Q: What does HSE06@PBE give for Hf3ZrO8 [P-42m] (-1% biaxial strain in the (001) plane)?
A: The calculated minimum vertical band gap is 6.552 eV.

Task: estimate the AM05 result for NaGaOTe [R3m, No. 160] (pressure: 2 GPa).
Answer: D(E) averaged from about 0.2 eV below to about 0.2 eV above E_F 0.578 states/eV per atom